Calculated properties

- surface reaction CH3C(C)CHC(C)CH3_ads → CH3C(C)CH_ads + CH3CC_ads on Ru(0001) with an O precoverage of 9.8 × 10¹⁴ atoms/cm², periodic surface cell of 1.02 square nanometres: harmonic transition-state theory on r2SCAN+rVV10//rev-vdW-DF2 (remark: the same calculation in rev-vdW-DF2 missed its lab check on clean surfaces' barriers; the barrier may be too high, as the path starts above the reactants' lowest state) log10 of the forward rate constant in s⁻¹ (200 °C) -14.1, log10 of the forward rate constant in s⁻¹ (300 °C) -9.4, log10 of the forward rate constant in s⁻¹ (400 °C) -6.2, log10 of the backward rate constant in s⁻¹ (300 °C, per site at unit coverages) -1.0
- CHC(O)CF2O(a) → CHC(CF2)O(a) + O(a) on the Cu(111) facet: harmonic transition-state theory on RPBE//rev-vdW-DF2 log10 of the forward rate constant in s⁻¹ (200 °C) -2.4, log10 of the forward rate constant in s⁻¹ (300 °C) 0.4, log10 of the forward rate constant in s⁻¹ (400 °C) 2.3, log10 of the backward rate constant in s⁻¹ (300 °C, per site at unit coverages) 9.2
- surface reaction CH3CCCCH3(ads) + O(ads) → CH3CCCCH2(ads) + OH(ads) on Mo(110): harmonic transition-state theory on RPBE//rev-vdW-DF2 log10 of the forward rate constant in s⁻¹ (200 °C, per site at unit coverages) -2.9, log10 of the forward rate constant in s⁻¹ (300 °C, per site at unit coverages) -0.2, log10 of the forward rate constant in s⁻¹ (400 °C, per site at unit coverages) 1.7, log10 of the backward rate constant in s⁻¹ (300 °C, per site at unit coverages) 9.2
- the reaction CH3C* → CH2C* + H* on Si-terminated TiSi(210) (axes b < c < a): harmonic transition-state theory on optB88-vdW//rev-vdW-DF2 (remark: the same calculation in rev-vdW-DF2 missed its lab check on barriers) log10 of the forward rate constant in s⁻¹ (200 °C) 7.5, log10 of the forward rate constant in s⁻¹ (300 °C) 8.5, log10 of the forward rate constant in s⁻¹ (400 °C) 9.2, log10 of the backward rate constant in s⁻¹ (300 °C, per site at unit coverages) 10.3